When AcCd2BiO6 (R3) (-3.6% biaxial strain in the (0001) plane, other dimensions held) is calculated with MGGAC, the mean electron effective mass is 0.32 m_e.